DFT results

The reaction O-[C4H12NSi]* + Ru(dmpd)2 → O-Ru(dmpd)* + [C4H12NSi]dmpd (Ru(dmpd)2 = bis(2,4-dimethylpentadienyl)ruthenium) at a full inhibitor layer of bis(dimethylamino)dimethylsilane (bound by SiMe2(NMe2)2 + H* → SiC4H12N* + C2H7N; 2.1 per nm²), less one molecule per cell, on a-SiO₂ (4.1 OH/nm²) (supercell area of 1.45 nm²) was studied in optB88-vdW//r2SCAN+rVV10 (remark: not checked against measurements; from a constrained structure, not a true saddle; one patch of a glass that a learned potential made; the reference layer relaxed to a lower form; the slab has a lower form), where its transition-state energy referenced to the reactants at infinite separation equals 3.51 eV and its surface reaction barrier starting from the adsorbed state equals 4.59 eV.

The reaction Hf(NMe2)4 → Hf(NMe2)3* + NMe2* (Hf(NMe2)4 = tetrakis(dimethylamido)hafnium) at a full inhibitor layer of acetylacetone (enol) (bound by Hacac → C5H7O2* + ½ H2; 2.7 per nm²) on clean W(110) surface (supercell area of 1.48 nm²) was studied in rev-vdW-DF2//r2SCAN+rVV10 (remark: not checked against measurements; an unconfirmed saddle; the inhibitors move aside, over an unknown barrier), where its transition-state energy referenced to the reactants at infinite separation equals 1.45 eV, its surface reaction barrier starting from the adsorbed state equals 2.09 eV and its increase in TS energy caused by the inhibitor, relative to the uninhibited surface, each at its best site equals 4.45 eV.

The reaction O-[C4H12NSi]* + HfCpCl3 → O-Hf(C5H5)Cl2* + [C4H12NSi]Cl (HfCpCl3 = trichloro(cyclopentadienyl)hafnium) at a full inhibitor layer of bis(dimethylamino)dimethylsilane (bound by SiMe2(NMe2)2 + H* → SiC4H12N* + C2H7N; 1.7 per nm²), less one molecule per cell, on amorphous HfO2 with 6.7 OH per nm² (1.19 nm² cell) was studied in ωB97M-V//r2SCAN+rVV10 (remark: not checked against measurements; one patch of a glass that a learned potential made), where its transition-state energy referenced to the reactants at infinite separation equals 1.03 eV, its surface reaction barrier starting from the adsorbed state equals 2.45 eV, its energy of the adsorbed products relative to the separated reactants equals -0.62 eV and its overall energy change of reaction from isolated reactants to isolated products equals 0.27 eV.

Within rev-vdW-DF2//r2SCAN+rVV10, the reaction Ru(EtCp)2 → C14H17Ru* + H* (by C-H scission; Ru(EtCp)2 = bis(ethylcyclopentadienyl)ruthenium) at a full inhibitor layer of isopropanol (bound by iPrOH → C3H7O* + ½ H2; 3.8 per nm²) on bare Ru(0001) (1.57 nm² cell) (remark: not checked against measurements; an unconfirmed saddle; the inhibitors move aside, over an unknown barrier) is found to have a transition-state energy referenced to the reactants at infinite separation of 0.79 eV, a surface reaction barrier starting from the adsorbed state of 1.34 eV and an increase in TS energy caused by the inhibitor, relative to the uninhibited surface, each at its best site of 2.63 eV.

Within rev-vdW-DF2//r2SCAN+rVV10, the reaction Ru(acac)2(CO)2 → Ru(acac)(CO)2* + acac* (with further changes of bonds; Ru(acac)2(CO)2 = bis(acetylacetonato)dicarbonylruthenium) on bare TiSi₂(001) in the C54 phase (supercell area of 1.57 nm²) (remark: r2SCAN+rVV10 missed its lab check on barriers; a higher saddle may lie on the way; crowded by its periodic images; its electronic state is in doubt; other bonds change too; the slab has a lower form) is found to have a transition-state energy referenced to the reactants at infinite separation of -3.10 eV.

The reaction [C6H4N3]* + MoCl5 → Cl* + [C6H4N3]MoCl4 at a full inhibitor layer of benzotriazole (bound by benzotriazole + OH* → C6H4N3* + H2O; 3.6 per nm²) on amorphous Al2O3 with 7.2 OH per nm² (1.11 nm² cell) was studied in HSE06-D3(BJ)//r2SCAN+rVV10 (remark: not checked against measurements; from a constrained structure, not a true saddle; one patch of a glass that a learned potential made; the slab has a lower form), where its transition-state energy referenced to the reactants at infinite separation equals 1.73 eV and its surface reaction barrier starting from the adsorbed state equals 2.44 eV.

Within r2SCAN+rVV10, the reaction Mo(CO)6 → MoC6O6(NH2)* (in which the surface's Si-N bond parts, with what it took from the surface in brackets) at a full inhibitor layer of butylamine (bound by BuNH2 → C4H11N*; 1.7 per nm²) on amorphous Si₃N₄ with surface densities of 4.3 NH₂ and 4.3 NH per nm² (supercell area of 1.16 nm²) (remark: not checked against measurements; its edge-sharing tetrahedra may be unusually reactive; one patch of a glass that a learned potential made; the slab has a lower form) is found to have a transition-state energy referenced to the reactants at infinite separation of 0.42 eV, a surface reaction barrier starting from the adsorbed state of 1.01 eV, an increase in TS energy caused by the inhibitor, relative to the uninhibited surface, each at its best site of -0.57 eV and an energy of the adsorbed products relative to the separated reactants of -0.74 eV.

Within r2SCAN+rVV10, the reaction Si-F + HBr → Si-Br + HF of one molecule with one Si-F bond in FSG (SiOF) with 7 at.% F (modeled as Si₃₆F₈O₆₈) (mean value for 3 representative bonds) (remark: barely checked against measurements; the glass is a bond-switching model; probably about 0.2 eV too low, to judge by coupled cluster on molecules) is found to have a saddle-point energy (isolated molecule + pristine glass taken as zero) of 1.62 eV and an activation energy relative to the molecule's lowest-energy state next to the bond of 1.94 eV.

The reaction Si-CH3 + NH3 → Si-NH2 + CH4 of one molecule with one Si-CH3 bond in organosilicate glass (SiCOH) with two methyl groups to three Si (modelled as Si27C18O45H54) (lowest found in a search over such bonds) was studied in r2SCAN+rVV10 (remark: barely checked against measurements; the glass is a bond-switching model; probably about 0.2 eV too low, to judge by coupled cluster on molecules), where its saddle-point energy (isolated molecule + pristine glass taken as zero) equals 1.76 eV.

Within PBE0-D3(BJ) on r2SCAN+rVV10 geometries, the reaction Si-O + H2O → Si-OH + H-O of one molecule with one Si-O bond in CaMgSi₂O₆ in non-crystalline form (at a 1.62 Å scissile bond chosen as representative, where the attacked silicon has 4 O ligands and the leaving oxygen binds 1 Si and 2 Ca at 94° and 108° to the bond) (remark: barely checked against measurements; a learned potential made the glass; other bonds change too; probably about 0.2 eV too low, to judge by coupled cluster on molecules; the search is unsure in glasses with a metal; the highest of 2 saddles; a higher saddle may lie on the way) is found to have a saddle-point energy (isolated molecule + pristine glass taken as zero) of 1.08 eV.

Within RPBE//r2SCAN+rVV10, the reaction Ru(EtCp)(dmpd) → Ru(dmpd)* + EtCp* (Ru(EtCp)(dmpd) = (2,4-dimethylpentadienyl)(ethylcyclopentadienyl)ruthenium) on pristine (100) surface of TiN (supercell area of 1.16 nm²) (remark: r2SCAN+rVV10 missed its lab check on barriers; a higher saddle may lie on the way; a lower path may exist; crowded by its periodic images) is found to have a transition-state energy referenced to the reactants at infinite separation of 2.96 eV.

Within r2SCAN on r2SCAN+rVV10 geometries, the reaction Si-CH3 + H2 → Si-H + CH4 of one molecule with one Si-CH3 bond in methyl-terminated OSG (SiCOH) with Me/Si ≈ 0.33 (Si₃₀C₁₀O₅₅H₃₀ cell) (for one representative 1.83 Å Si–C bond, attacked Si coordinated by 3 O and 1 C, leaving C by 3 H and 1 Si, at 110°, 111° and 112° to the breaking bond) (remark: barely checked against measurements; the glass is a bond-switching model; other bonds change too; probably about 0.2 eV too low, to judge by coupled cluster on molecules) is found to have a saddle-point energy (isolated molecule + pristine glass taken as zero) of 3.01 eV and an activation energy relative to the molecule's lowest-energy state next to the bond of 2.94 eV.